DFT results

hydroxylated (001) surface of monoclinic HfO2 with 7.6 bridging OH groups per nm², surface O atom (bonded to Hf, and to Hf of the adsorbate; 0.7 Å above the adsorbate-free surface's top heavy atom) beside the adsorbed product of the step O-H* + (O)2Hf(NMe2)2* → (O)3Hf(NMe2)* + HNMe2 (earlier: Hf(NMe2)4 binds at O-H and loses NMe2 as HNMe2, then the grafted group loses NMe2 as HNMe2 to another O-H), adsorption density 0.95 nm⁻² by PBEsol ΔSCF on r²SCAN+rVV10 geometries (remark: its lab check passed, but had no case like this; the product may have lower forms) => O 1s binding energy (referenced to the vacuum level of the adsorbate-free surface, calibrated to one measured line) 534.43 eV, ΔBE(O 1s) vs. the substrate peak -0.97 eV